DFT (r2SCAN) predicts that RhAgIn2 in P4/mmm has a magnitude of CQ(In) of 26.2 MHz and a highest zero-field quadrupole resonance frequency of the In nuclei of 4.36 MHz.
DFT (r2SCAN) predicts that ScZrNi in Pnma has a bulk modulus K of 101 GPa.
DFT (r2SCAN) gives Ca2ZnIn in P4/mmm an interband ε2 at 0.5 eV of 160, an interband ε2 at 0.75 eV of 44, an interband ε2 at 1 eV of 15, an interband ε2 at 1.25 eV of 9.6, an interband ε2 at 1.5 eV of 12 and an interband ε2 at 2 eV of 11.
DFT (r2SCAN) gives Ni5P in C2/m a density of states at the Fermi level of 0.91 per eV per atom.
r²SCAN+rVV10 predicts that TlAc4I5 in C2/m has a calculated Eg (with SOC) of 0.00 eV.
r²SCAN+rVV10 gives RbSbCl2F2 in P2/c an effective mass of holes at an angle of 3° to [101] of 0.97 mₑ, an effective mass of holes at an angle of 20° to [10−1] of 6.3 mₑ and a hole effective mass along the b axis of 6.6 mₑ.
DFT (r2SCAN) gives Y5Rh2 in C2/c a (ρλ)_max (worst transport axis) of 29.7 ×10⁻¹⁶ Ω m² and a current spin polarisation P of 0.0 %.
r²SCAN+rVV10 gives FrLiTe in P4/nmm a main component Vzz of the EFG tensor at Te of 0.145 ×10²¹ V/m² and a Te-site field-gradient asymmetry parameter of 0.00.
DFT (r2SCAN) predicts that Cu5Au2Zn2 in C2 has a plasma frequency of 6.91 eV, a Fermi velocity vF (rms) of 9.64 ×10⁵ m/s, a resistivity–mean free path product (ρλ) of 10.3 ×10⁻¹⁶ Ω m², a min. plasma freq. of 6.46 eV, a max. plasma freq. of 7.16 eV and a ρ × λ (best axis) of 9.65 ×10⁻¹⁶ Ω m².
DFT (r2SCAN) gives FePdPtAg in P4mm a L* (CIELAB colour) of 80, a redness (a*) of 2, a b* value of -4 and a colour coordinate C* (CIELAB) of 4.
r²SCAN+rVV10 predicts that Ba3Rh2Bi4 in C2/m has a NN Rh–Bi separation of 2.68 Å, a NN Ba–Rh separation of 3.31 Å and a NN Ba–Bi separation of 3.54 Å.
DFT (r2SCAN) predicts that Ba2Zn3In4Ga in P-4m2 has a main component Vzz of the EFG tensor at Ba of 3.70 ×10²¹ V/m², a Ba-site field-gradient asymmetry parameter of 0.67, a magnitude of CQ(Ba) of 21.1 MHz, a highest zero-field quadrupole resonance frequency of the Ba nuclei of 11.3 MHz, a main component Vzz of the EFG tensor at Ga of -4.97 ×10²¹ V/m² and a Ga-site field-gradient asymmetry parameter of 0.00.
DFT (r2SCAN) predicts that HfZrTiAg in P4mm has an optical reflectivity R at 450 nm of 57 %, an optical reflectivity R at 550 nm of 64 %, an optical reflectivity R at 633 nm of 67 % and an optical reflectivity R at 650 nm of 67 %.
r²SCAN+U shifted to the HSE06 gap predicts that CaSc2MoO6 in P1 has a long-wavelength index of refraction of 2.12, an optical dielectric constant of 4.50, a refractive index n (λ = 589 nm) of 2.23, a static electronic birefringence of 0.111, an optical birefringence at 589 nm of 0.163 and a lowest photon energy with direct absorption coefficient α_dir ≥ 1 μm⁻¹ of 2.17 eV.
DFT (r2SCAN) predicts that CrPd5Bi in P4/mmm has a largest sphere-integrated spin magnetisation of 3.46 μ_B.
DFT (r2SCAN) gives D-type Er2Si2O7 a bulk modulus K of 152 GPa.
hybrid DFT (HSE06) predicts that TiTaV2O6 in P1 has a calculated E_gap of 2.1 eV.
DFT (r2SCAN) gives ScZrCuZn in F-43m a L* (CIELAB colour) of 72, a redness (a*) of 4, a b* value of 5 and a colour coordinate C* (CIELAB) of 6.
DFT (r2SCAN) gives YHf2N3 in Immm an interband ε2 at 3 eV of 0.58 and an interband ε2 at 5 eV of 4.3.
DFT (r2SCAN) gives In5GaSn in Imma an average volume per atom of 26 Å³/atom.
hybrid DFT (HSE06) predicts that K2TlAcO4 in P2/m has a calculated smallest direct gap of 2.36 eV, a calculated Eg (with SOC) of 1.76 eV and a calculated minimum vertical band gap in the presence of SOC of 2.25 eV.
DFT (r2SCAN) gives KH3Cl4 in R-3c a m*_DOS (electrons) of 0.47 mₑ, a Nc at room temperature of 8e+18 cm^-3, a spacing of the two lowest CBs of 1.03 eV, a hole effective mass of 12 mₑ, a hole DOS mass mdh of 26 mₑ and a 300 K effective density of valence-band states NV of 3.3e+21 cm^-3.
DFT (r2SCAN) predicts that HfPdAuZn in F-43m has a L* (CIELAB colour) of 70, a redness (a*) of 21, a b* value of 8 and a colour coordinate C* (CIELAB) of 23.
DFT (r2SCAN) gives Zr2RuGa8 in P4/mmm a real part of the dielectric constant at a wavelength of 633 nm of -0.43 and an absorptive part ε2 of the complex permittivity for 633 nm light of 20.